DFT results

Y2Cu2In in P4/mbm; r2SCAN, from the optical spectrum; plasma energy of the free electrons: 4.02 eV
Ti3HfN4 in Cmmm; r2SCAN, from the optical spectrum; plasma energy of the free electrons: 6.98 eV
SnCu2La2 in Cmmm; r2SCAN, from the optical spectrum; plasma energy of the free electrons: 3.63 eV
Rh4Mg9Sc11 in Cmmm; r2SCAN, from the optical spectrum; plasma energy of the free electrons: 2.46 eV
Bi3In3Y10 in P-62m; r2SCAN+rVV10, from the optical spectrum; plasma energy of the free electrons: 1.44 eV
VSc3O in P4/mmm; r2SCAN, from the optical spectrum; plasma energy of the free electrons: 1.39 eV
Ta2KTe4 in C2/m, wavelength: 1550, thickness: 10; r2SCAN, from the optical spectrum; plasma energy of the free electrons: 1.67 eV
Y3C2 in P-3m1; r2SCAN, from the optical spectrum; plasma energy of the free electrons: 2.12 eV
SnAl3La2 in Pmm2; r2SCAN, from the optical spectrum; plasma energy of the free electrons: 3.35 eV
TmTa3C4 in Cmmm; r2SCAN, from the optical spectrum; plasma energy of the free electrons: 5.65 eV
NaCl-type ScAs; r2SCAN, from the optical spectrum; plasma energy of the free electrons: 2.60 eV
CrB-type GaLa in Cmcm; r2SCAN, from the optical spectrum; plasma energy of the free electrons: 2.37 eV